Computed values

* ZrSc2SrO6 (space group P4/mmm): hybrid DFT (HSE06) calculated minimum vertical band gap 2.742 eV
* C3H6N2S (space group P21/c), P = 1 GPa: HSE06+D3(BJ) (remark: doubtful: the cells may differ in a second way, such as a distortion that only some of them made, so their differences needn't come from the stated change; without LO-TO splitting) ω_max(Γ) 3592 cm⁻¹